{"formula": "amorphous InGaZnO4 (a-InGaZnO4)", "case": "Ga atom (bonded to 4 O; 3.34 Å from the defect) at an O vacancy holding two H (charge 0; as two H on metals; the missing O was bonded to 1 Ga and 2 Zn; nearest metals Zn at 1.5 Å, Zn at 2.7 Å, Zn at 2.8 Å, Zn at 3.5 Å and Ga at 3.5 Å)", "xc": "DFT-r2SCAN", "remark": "not checked against measurements; a learned potential made the glass; the structure isn't a minimum in HSE06; includes a lasting rearrangement of the glass; with the core hole its sign may differ", "initial-state gallium 1s core-electron binding energy minus its mean value in the film without defects [eV]": -0.38, "Ga 1s BE shift (initial state only, same atom, defective minus pristine) [eV]": -0.24}